Calculated properties

* layered perovskite Sr2MoO4 (I4/mmm), -1% uniaxial strain along [001]: rMGGAC density of states within about 0.2 eV of the Fermi level 0.359 states/eV per atom